Ba2SnO2Se2 (I4/mmm)
functional: r²SCAN
ΔHf: -2.08 eV atom⁻¹